LAK gives TaW2Mo (space group F-43m) an average DOS within approximately ±0.2 eV of the Fermi level of 0.394 states/eV per atom and an average electron speed at the Fermi level of 7.665 10⁵ m/s.
r2SCAN meta-GGA gives TiRhP (space group F-43m) an E_form of -1.10 eV atom⁻¹.